Computed values

compound, symmetry, system, theory, remark, result
"ZrO2:Sr (Pca2₁, 3.12% cation-site substitution, 1.56% of O sites vacant for charge balance)", -, "(111)-oriented film at -3% epitaxial strain, biaxial, one Zr31SrO63 special quasirandom structure, uniform switching through the t-phase", HSE06 on r2SCAN+rVV10 geometries, not checked against measurements; the tetragonal structure is distorted; the reversed state isn't stable, barrier to reach the tetragonal phase 20.7 meV per formula unit
α-quartz silicon dioxide, No. 154, "substitutional Cd on the Si site, ground-state configuration in each charge state", DD-r2SCAN, not checked against measurements, (1-/2-) defect level above the top of the valence band 5.02 eV; rate of change with pressure of ET − EV for the (-1/-2) level -16 meV/GPa; linear pressure coefficient of E_CBM − ε(-1/-2) 145 meV/GPa